Computed values

* Fe2CoO3 (space group I4/mmm): DFT (PBEsol) (remark: doubtful) net magnetic moment μ 1.83 μB per atom